O interstitial in amorphous In-Ga-Zn-O (In:Ga:Zn = 4:1:1), at a site where it rests at charge 0 as a peroxide ion, with O bonded to Ga at 1.94 Å, Zn at 2.11 Å, In at 2.47 Å, and O bonded to In at 2.25 Å, In at 2.29 Å by DFT-r2SCAN (remark: a learned potential made the glass; not checked against measurements, and a related check on crystals missed; a single hole may be bound too weakly; one site in one model) -> (0/-1) charge transition level below the CBM 0.67 eV, (-1/-2) charge transition level below the CBM 0.41 eV, (0/-1) charge transition level above the VBM 0.55 eV, (-1/-2) charge transition level above the VBM 0.81 eV
a-SiO2 with an OH site density of 4.1 sites/nm², reaction O-[C5H13O2Si]* + MoF6 → O-MoF5* + [C5H13O2Si]F at a full inhibitor layer of trimethoxy(propyl)silane (bound by Si(nPr)(OMe)3 + H* → SiC5H13O2* + CH4O; 2.8 per nm²), less one molecule per cell,, 1.45 nm² cell, gas at 10 Pa by transition-state theory on optB88-vdW//r2SCAN+rVV10 (remark: not checked against measurements; from a constrained structure, not a true saddle; one patch of a glass that a learned potential made; the separated products may be too high; the slab has a lower form; with estimated vibrations) -> log10 of net reaction events per site per second at 250 °C, disregarding competing reactions -12.4, log10 of net reaction events per site per second at 400 °C, disregarding competing reactions -9.8, log10 of net reaction events per site per second at 550 °C, disregarding competing reactions -8.0
amorphous InGaZnO4 of low density (5.24 g/cm³), O atom (bonded to 1 In and 2 Zn; to 1 In, 1 Ga and 2 Zn without the defect; 3.46 Å from the defect) at an O vacancy holding one H (charge -1; as H on metal; the missing O was bonded to 1 In, 2 Ga and 1 Zn; nearest metals Zn at 1.6 Å, In at 2.0 Å, Ga at 2.3 Å, In at 3.2 Å and Ga at 3.4 Å) by HSE06 on r2SCAN geometries (remark: such values missed their lab check; a learned potential made the glass; it may ionize in a larger cell; metals trap two of the electrons, and in HSE06 such forms are almost never as stable as charge +1) -> NQCC C_Q for ¹⁷O 4.36 MHz
gas-phase electron-impact dissociative ionization e + InF2(OH) → InF(OH)⁺ + F + 2e by PBE0-D3(BJ)//ωB97X-D3(BJ) (remark: not checked against measurements) -> thermochemical threshold at 0 K 12.63 eV
clean (001)-oriented C54 TiSi2 surface, F atom (bonded to W, and to Ti of the surface; F-W 2.12 Å, F-surface Ti 2.05 Å; one of 2 alike) of intact adsorbed WF6, coverage 0.64 per nm² by RPBE ΔSCF on r2SCAN+rVV10 geometries (remark: its lab check passed, but had no case like this; the thin slab distorts; the surface is metastable, as it has a lower form; at best metastable, as a reacted form is lower) -> F 1s binding energy (referenced to the Fermi level, calibrated to one measured line) 683.98 eV
zinc-blende gallium(III) arsenide in No. 216, substitutional Ti impurity at the Ga site (Ti_Ga), in its lowest form at each charge by DD-r2SCAN -> (0/-1) charge transition level above the VBM 1.14 eV, rate of change with pressure of E_T − E_V for the (0/-1) level 11 meV/GPa, d[E_C − ε(0/-1)]/dP 103 meV/GPa; vs observed: GaAs (F-43m): defect level above the valence band = 1.29 eV (for Ti, acceptor (-/0), substitutional on cation site)
O-covered W(110) (0.9 O atoms per nm² on the terrace), etch step *W + *O → WO(g) (the W is an adatom, and takes O from the terrace), 1.13 nm² cell by rev-vdW-DF2//r2SCAN+rVV10 (remark: not checked against measurements) -> E_rxn to the adsorbed product state 0.77 eV, energy of reaction forming the adsorbed product, lowest-energy structure found 0.50 eV
gas-phase reaction YCl3(NH3) → YCl3 + NH3 by a collision-limit estimate on ωB97M-V//PBE0-D3(BJ) (remark: not checked against measurements) -> log10(k∞,max/s⁻¹) at 200 °C 1.2, log10(k∞,max/s⁻¹) at 300 °C 4.0, log10(k∞,max/s⁻¹) at 400 °C 5.9
Al(CH3CH(CH2)CH3)2* + TiF4* → Al(CH3CH(CH2)CH3)2F* + TiF3* on the Al-terminated Al3Ti(110) surface by r2SCAN+rVV10//rev-vdW-DF2 (remark: the same calculation in rev-vdW-DF2 missed its lab check; the barrier may be too low, as DFT didn't follow the whole path) -> activation energy relative to the separately adsorbed reactants 1.21 eV
individual Pd atom on the (111) surface of Ag by transition-state theory on PBEsol with r2SCAN+rVV10's prefactor (remark: the same calculation in r2SCAN+rVV10 missed its lab check on barriers; only a scale, as the barrier is under 3 kT) -> single-path hopping rate in the most favourable direction at 25 °C 1.8e+11 s⁻¹, single-path hopping rate in the most favourable direction at 100 °C 2.9e+11 s⁻¹, single-path hopping rate in the most favourable direction at 250 °C 5e+11 s⁻¹, single-path hopping rate in the most favourable direction at 400 °C 6.7e+11 s⁻¹
diamond cubic Si in Fd-3m, Mo on Si's site, charge 0, spin 1, about Td symmetry, nucleus: Mo with 4 Si at 2.44 to 2.45 Å, part of the defect and with the most spin by DFT-HSE06 (remark: transition-metal guests' couplings missed their lab check; the orbital term is left out, and may be large) -> smallest-magnitude principal value of the ⁹⁵Mo hyperfine tensor 33.0 MHz, ⁹⁵Mo principal hyperfine coupling constant of intermediate magnitude 33.0 MHz, ⁹⁵Mo hyperfine A-tensor eigenvalue with the largest absolute value 33.0 MHz, ⁹⁵Mo Fermi-contact coupling A_FC (core-polarization part) 14.1 MHz
isolated neutral Ar–Zn atom pair, lowest electronic state found, the interaction energy over the bare nuclei's repulsion by scalar-relativistic r2SCAN (remark: not checked against measurements) -> screening function at r = 0.5 Å 0.0673, screening function at r = 0.6 Å 0.0436, screening function at r = 0.7 Å 0.0286, screening function at r = 0.8 Å 0.0197, screening function at r = 0.9 Å 0.0141, screening function at r = 1 Å 0.0104
a free-standing (011) film of 8 cation layers cut from polar orthorhombic (Pca21) Hf0.5Zr0.5O2, polar axis c, Hf and Zr in alternate planes, with 1 × (OH⁻ added on the positive face and H⁺ added on the negative face) per 37 Å² cell by r2SCAN+rVV10 (remark: not checked against measurements) -> mean cation q_Bader (cation layer 7 from the +P face) 2.68 e, mean cation q_Bader (cation layer 8 from the +P face) 2.62 e
AlH2(dmap) adsorbed on Cu(111), dmap: 1-dimethylamino-2-propoxide by rev-vdW-DF2 (remark: some starts fell apart, so it may be short-lived) -> adsorption-induced change in zero-point energy 0.01 eV, adsorbate net charge from Bader charge analysis 0.34 e, adsorption-induced work function shift Δφ for a surface area of 0.9 nm² per adsorbate -1.73 eV, highest harmonic vibrational frequency of the adsorbate 3045 cm-1
non-crystalline In–Ga–Zn oxide with [In]:[Ga]:[Zn] = 1:1:2, O atom (bonded to 1 Ga and 3 Zn; 2.56 Å from the defect) at interstitial H (charge -1; as a hydroxyl; nearest metals Ga at 2.3 Å, Zn at 2.4 Å, Zn at 2.5 Å, Zn at 2.5 Å and In at 3.1 Å) by LAK on r2SCAN geometries (remark: such values missed their lab check; a learned potential made the glass; it may ionize in a larger cell; metals trap two of the electrons, and in HSE06 such forms are almost never as stable as charge +1) -> NQCC C_Q for ¹⁷O -1.10 MHz
lone Co atom on a substrate-free pristine hexagonal bilayer SiO2 membrane, at the transition state for passing through by r2SCAN+rVV10 -> deformation energy, E_def, of the 2D sheet 0.05 eV
additional F atom in a-MoN, mean over cells, at the highest saddle of the easiest endless path by DFT-r2SCAN (remark: a learned potential made the glass) -> distance from F to the nearest host atom 2.08 Å, coordination number of F 6
AlN (wurtzite), Dy content 33.3% of cation sites, stress-free, one quasi-random Al32Dy16N48 cell, lowest unconstrained path found for polarization reversal in 48 formula units by DFT-r2SCAN (remark: not checked against measurements) -> energy barrier to polarisation reversal, ΔE_b 26.4 meV per formula unit
beta-silicon nitride, substitutional Ge impurity at the N site (Ge_N), on the N site with 3 Si neighbours at a mean 1.74 Å, net spin 1 μB at charge -2 and 0 μB at charge -3 by DFT-r2SCAN (remark: it has rearranged away from the named sites; one charge is never the lowest (negative U); this method missed its lab check) -> (-2/-3) charge transition level above the VBM 4.53 eV, (-2/-3) charge transition level below the CBM 0.46 eV
(31-40) 180° domain wall in wurtzite CuBr, an IDB* with a kink every 3½ cells, whose step moves those kinks by r2SCAN+rVV10 (remark: not checked against measurements; the cell's two walls may interact) -> wall energy -14.7 mJ/m², E_a for one-step motion of the whole domain wall, per unit area 23.4 mJ/m²
4H-SiC(0001) with a single hydrogen atom chemisorbed on each first-layer Si atom, etch step (*C)3SiH + CF3(g) → (*C)3Si• + CHF3(g) (CF3• taking H), 0.98 nm² cell by transition-state theory on rev-vdW-DF2//r2SCAN+rVV10 (remark: r2SCAN+rVV10 missed its lab check on barriers; on the hexagonally stacked one of this polytype's two terraces; semilocal DFT tends to lower or remove radicals' barriers) -> log10 of the elementary-step rate per free surface site in s⁻¹ from the gas at p = 1 Torr and T = 250 °C 3.9, log10 of the elementary-step rate per free surface site in s⁻¹ from the gas at p = 1 Torr and T = 600 °C 3.6
Ir(111)-adsorbed Si(CH3)3(N(C(CH3)(NCH3))(CH3)) by RPBE//rev-vdW-DF2 (remark: the same calculation in rev-vdW-DF2 missed its lab check) -> E_ad (negative = bound) 0.70 eV, formation energy ΔE_f with respect to gaseous CH4, NH3, SiH4 and H2 7.11 eV
gaseous Zn(NMe2)2, name: bis(dimethylamido)zinc by ωB97M-V//ωB97X-D3(BJ) (remark: not checked against measurements; the ion is at best metastable) -> adiabatic electron affinity -0.02 eV, vertical electron detachment energy of the anion 1.06 eV
Si(001)–SiO2 interface, Si dangling bond (backed by three O) with B in place of the Si (charge 0; 3.3 Å into the amorphous SiO2 from the interface; nearest its centre are B at 0.0 Å, O at 1.4 Å and O at 1.4 Å) in a stack by PBEsol on HSE06 geometries (remark: atoms' shifts narrowly missed their lab check; one small model of the interface) -> initial-state O 1s BE with the defect minus that without it, for one atom 3.4 Å from the defect center 0.03 eV, initial-state O 1s BE with the defect minus that without it, for one atom 3.6 Å from the defect center 0.05 eV, initial-state Si 2p BE with the defect minus that without it, for one atom 3.7 Å from the defect center 0.02 eV, initial-state O 1s BE with the defect minus that without it, for one atom 3.7 Å from the defect center 0.03 eV, initial-state O 1s BE with the defect minus that without it, for one atom 3.8 Å from the defect center 0.10 eV, initial-state O 1s BE with the defect minus that without it, for one atom 4.0 Å from the defect center 0.04 eV
the reactant complex of the gas-phase reaction RuCp2 + C6H5OH → Ru(OC6H5)Cp + CpH, singlet; second reactant: a molecular model of a phenolic hydroxyl; surface modeled: an oxidised carbon mask, or a resist by ωB97X-D3(BJ) -> H-C internuclear distance for the bond formed in going from reactants to products 2.54 Å, H-C MBO (bond formed on reaction) 0.00
Ga1 I1 Y1 in No. 164, r2SCAN structure by LAK + Boltzmann transport with a constant mean free path (remark: the same calculation in r2SCAN missed its lab check; without dispersion, so weakly bound layers or chains may lie too far apart; so anisotropic that a polycrystal's value can lie far from the mean) -> normal Hall coefficient at 295 K (low field along a, negative for n-type conduction) 57.8 ×10⁻¹⁰ m³/C, low-field ordinary Hall coefficient R_H at 295 K for B ∥ c -77.6 ×10⁻¹⁰ m³/C, orientationally averaged weak-field ordinary Hall coefficient at 295 K 12.7 ×10⁻¹⁰ m³/C
amorphous gallium zinc oxide (Ga:Zn = 1:2 in atomic ratio) with interstitial oxygen, at a site where it rests at charge 0 as a peroxide ion, with O bonded to Zn at 1.97 Å, Zn at 2.04 Å, Zn at 2.20 Å, and O bonded to Zn at 2.01 Å, Ga at 2.20 Å, Zn at 2.50 Å by HSE06 (relaxed in HSE06) (remark: a learned potential made the glass; not checked against measurements, and a related check on crystals missed; one site in one model; includes a lasting rearrangement of the glass) -> effective U of the defect -0.58 eV
bare Co(0001) surface, ordered monolayer of the thiol C8H18S (R-SH → RS* + ½ H2, R = octyl), 4.76 molecules per nm², 1 per cell by rev-vdW-DF2 (remark: this kind of calculation missed its lab check; such changes were mostly too negative) -> work function difference (coated minus uncoated) -1.89 eV
gaseous SbO, name: antimony monoxide by ωB97M-V//ωB97X-D3(BJ) -> spin degeneracy of the electronic ground state 2
Sb-doped tetragonal (P42/nmc) ZrO2 with Sb on 6.25% of cation sites and compensating vacancies on 1.56% of O sites, stress-free, one quasi-random Zr30Sb2O63 cell by DFT-PBEsol (remark: not checked against measurements; the tetragonal cell is distorted, and is tetragonal only on average) -> ⟨ε_∞⟩ 5.67
an adlayer of SiF on Mo(111), 1.2 nm² cell by rev-vdW-DF2 (remark: lies above a mixture of thinner and denser layers in rev-vdW-DF2) -> adsorbate formation energy, averaged over all adsorbates at 6.7/nm², with respect to HF(g), SiH4(g) and H2(g) -2.80 eV
wurtzite GaN co-doped with Mg (25% of cation sites) and Ta (12.5% of cation sites), stress-free, one quasi-random Ga30Mg12Ta6N48 cell by r2SCAN+rVV10 -> average Born dynamical charge of N transverse to the c axis -2.64 e, mean Born dynamical charge of N along [0001] or [001] (c axis) -2.79 e